{"formula": "zinc blende GaAs", "sg": "F-43m", "case": "Ga(As) center, charge -1, spin 1/2, about C3v symmetry, nucleus: As with 4 Ga at 2.45 to 2.46 Å, 8.09 Å from the atom with the most spin, mean of 3 alike", "xc": "DD-PBE0 on HSE06 geometries", "remark": "the isotropic part lacks core polarization", "isotropic hyperfine coupling to arsenic-75 [MHz]": 11.3, "b(⁷⁵As) (anisotropic hf term, A∥ = a + 2b) [MHz]": 6.06}